Simulation summary

formula	space group	functional	result
F$_{3}$Fe$_{2}$O	Amm2, orthorhombic	r2SCAN+U and HSE06	elastic constant (C44) 22.2 GPa; elastic constant (C55) 32.4 GPa; elastic constant (C66) 59.7 GPa
Gd$_{5}$La$_{3}$O$_{12}$	I2$_{1}$2$_{1}$2$_{1}$, orthorhombic	r2SCAN and HSE06	elastic constant (C44) 60.7 GPa; elastic constant (C55) 60.3 GPa; elastic constant (C66) 58.7 GPa
BaCrO$_{6}$Se	C2, monoclinic	r2SCAN and HSE06	elastic constant (C44) 35.8 GPa; elastic constant (C55) 39.7 GPa; elastic constant (C66) 42.0 GPa; elastic constant (C15) 19.8 GPa; elastic constant (C25) -19.3 GPa; elastic constant (C35) 2.6 GPa
BeHgSe$_{2}$	Pna2$_{1}$, orthorhombic	r2SCAN	elastic constant (C11) 97.4 GPa; elastic constant (C12) 47.1 GPa; elastic constant (C13) 34.6 GPa; elastic constant (C22) 106 GPa; elastic constant (C23) 39.3 GPa; elastic constant (C33) 127 GPa
In$_{3}$S$_{6}$Sc	R3, rhombohedral	r2SCAN	elastic constant (C15) -3.7 GPa
C6H6CaCl2N2O	Pc	r2SCAN+rVV10 and r2SCAN	elastic constant (C46) -2.8 GPa
LaNb$_{3}$O$_{12}$Sr$_{3}$	R3, rhombohedral	r2SCAN	elastic constant (C11) 254 GPa; elastic constant (C12) 109 GPa; elastic constant (C13) 74.5 GPa; elastic constant (C33) 170 GPa; elastic constant (C44) 58.6 GPa; elastic constant (C14) 18.4 GPa
MgNiO$_{9}$Ti$_{3}$Zn	P3, trigonal	r2SCAN+U and HSE06	elastic constant (C11) 347 GPa; elastic constant (C12) 164 GPa; elastic constant (C13) 110 GPa; elastic constant (C33) 282 GPa; elastic constant (C44) 67.4 GPa; elastic constant (C14) -14.9 GPa
Nb2Si2O8(SO4)	Cc	r2SCAN	elastic constant (C44) 44.8 GPa; elastic constant (C55) 45.9 GPa; elastic constant (C66) 52.3 GPa; elastic constant (C15) -2.6 GPa; elastic constant (C25) -15.5 GPa; elastic constant (C35) -10.0 GPa
Zn3TeS2	Cc	r2SCAN	elastic constant (C11) 117 GPa; elastic constant (C12) 45.9 GPa; elastic constant (C13) 36.5 GPa; elastic constant (C22) 117 GPa; elastic constant (C23) 37.5 GPa; elastic constant (C33) 124 GPa
Ge$_{4}$O$_{9}$Pb	C2, monoclinic	r2SCAN	elastic constant (C46) -15.8 GPa
Cu2Al2TeSe3	C2	r2SCAN	elastic constant (C44) 40.6 GPa; elastic constant (C55) 27.0 GPa; elastic constant (C66) 40.9 GPa; elastic constant (C15) -11.2 GPa; elastic constant (C25) 1.4 GPa; elastic constant (C35) 11.3 GPa
Ba$_{3}$Lu$_{4}$O$_{9}$	R3, rhombohedral	r2SCAN	elastic constant (C15) 2.6 GPa
Bi$_{2}$CaHfO$_{6}$	R3, rhombohedral	r2SCAN	elastic constant (C15) -13.2 GPa
Ag$_{2}$S$_{4}$SrTi	I222, orthorhombic	r2SCAN	elastic constant (C44) 13.4 GPa; elastic constant (C55) 10.2 GPa; elastic constant (C66) 15.9 GPa
LaP$_{2}$	Cc, monoclinic	r2SCAN	elastic constant (C44) 43.8 GPa; elastic constant (C55) 44.8 GPa; elastic constant (C66) 45.1 GPa; elastic constant (C15) 1.9 GPa; elastic constant (C25) 1.7 GPa; elastic constant (C35) -3.0 GPa